Calculated properties

optB88-vdW//r²SCAN+rVV10 run on Co(0001) (clean surface), reaction [C2H3O2]* + Ru(tmm)(CO)3 → [C2H3O2]Ru(tmm)(CO)2* + CO (Ru(tmm)(CO)3 = tricarbonyl(trimethylenemethane)ruthenium) at a full inhibitor layer of acetic acid (bound by AcOH → C2H3O2* + ½ H2; 6.8 per nm²), less one molecule per cell,, 1.47 nm² cell (remark: not checked against measurements; from a constrained structure, not a true saddle; the true top may be higher) finished: transition-state energy (relative to the separated reactants) = 1.08 eV, activation barrier (from the adsorbed state) = 1.94 eV
rev-vdW-DF2//r²SCAN+rVV10 run on bare TiN(100), reaction Ru(PhEt)(Et-chd) → Ru(PhEt)* + Et-chd* (Ru(PhEt)(Et-chd) = (1-ethyl-1,4-cyclohexadiene)(ethylbenzene)ruthenium) at a full inhibitor layer of butanethiol (bound by BuSH → C4H9S* + ½ H2; 5.6 per nm²), less one molecule per cell,, 1.78 nm² cell (remark: not checked against measurements; a structure isn't fully relaxed; from a constrained structure, not a true saddle; the reference layer relaxed to a lower form) finished: transition-state energy (relative to the separated reactants) = 4.40 eV, activation barrier (from the adsorbed state) = 4.97 eV, shift of the transition-state energy by the inhibitor (inhibited less uninhibited surface, each at its best site) = 4.01 eV
rev-vdW-DF2//r²SCAN+rVV10 run on bare Mo(110), reaction [C2H5O]* + Mo(PhEt)2 → [C2H5O]Mo(PhEt)* + PhEt (Mo(PhEt)2 = bis(ethylbenzene)molybdenum) at a full inhibitor layer of ethanol (bound by EtOH → C2H5O* + ½ H2; 5.9 per nm²), 1.54 nm² cell (remark: not checked against measurements; from a constrained structure, not a true saddle) finished: transition-state energy (relative to the separated reactants) = 3.81 eV, activation barrier (from the adsorbed state) = 4.24 eV
rev-vdW-DF2//r²SCAN+rVV10 run on Ru(0001) (clean surface), reaction Ru(tmm)(CO)3 → Ru(tmm)(CO)2* + CO* (Ru(tmm)(CO)3 = tricarbonyl(trimethylenemethane)ruthenium) at a full inhibitor layer of butanethiol (bound by BuSH → C4H9S* + ½ H2; 5.7 per nm²), 1.57 nm² cell (remark: not checked against measurements; the inhibitors move aside, over an unknown barrier; the top may be a constrained point on the way into the layer) finished: transition-state energy (relative to the separated reactants) = 4.43 eV, shift of the transition-state energy by the inhibitor (inhibited less uninhibited surface, each at its best site) = 7.77 eV
r²SCAN+rVV10 run on bare Cu(111), reaction MoO2Cl2 → MoO2Cl* + Cl* at a full inhibitor layer of butanethiol (bound by BuSH → C4H9S* + ½ H2; 6.1 per nm²), less one molecule per cell,, 1.48 nm² cell (remark: not checked against measurements; from a constrained structure, not a true saddle; the inhibitors move aside, over an unknown barrier; the top may be a constrained point on the way into the layer) finished: transition-state energy (relative to the separated reactants) = -0.76 eV, shift of the transition-state energy by the inhibitor (inhibited less uninhibited surface, each at its best site) = 0.61 eV
rev-vdW-DF2//r²SCAN+rVV10 run on amorphous Si3N4 surface with 4.3 NH2 nm⁻² and 4.3 NH nm⁻², reaction [C6H4N3]* + MoO2Cl2 → Cl* + [C6H4N3]MoO2Cl at a full inhibitor layer of benzotriazole (bound by benzotriazole + NH2* → C6H4N3* + NH3; 3.4 per nm²), less one molecule per cell,, 1.16 nm² cell (remark: not checked against measurements; from a constrained structure, not a true saddle; its edge-sharing tetrahedra may be unusually reactive; one patch of a glass that a learned potential made; the slab has a lower form) finished: transition-state energy (relative to the separated reactants) = 0.09 eV, activation barrier (from the adsorbed state) = 1.10 eV
rev-vdW-DF2//r²SCAN+rVV10 run on a-SiO2 with a surface OH coverage of 4.1 per nm², reaction [C7H17NO2Si]H* + HfCl4 → [C7H17NO2Si]HfCl3* + HCl at a full inhibitor layer of (3-aminopropyl)triethoxysilane (bound by APTES + H* → SiC7H18NO2* + C2H6O; 1.4 per nm²), 1.45 nm² cell (remark: not checked against measurements; from a constrained structure, not a true saddle; one patch of a glass that a learned potential made; the products lie above the transition state; the slab has a lower form) finished: transition-state energy (relative to the separated reactants) = 0.34 eV
HSE06-D3(BJ)//r²SCAN+rVV10 run on a-Al2O3 with a surface OH coverage of 7.2 per nm², reaction Si(nPr)Cl3 → Si(nPr)Cl2* + Cl* (Si(nPr)Cl3 = trichloro(propyl)silane), 1.11 nm² cell (remark: r2SCAN+rVV10 missed its lab check on barriers; one patch of a glass that a learned potential made; the slab has a lower form) finished: transition-state energy (relative to the separated reactants) = -0.14 eV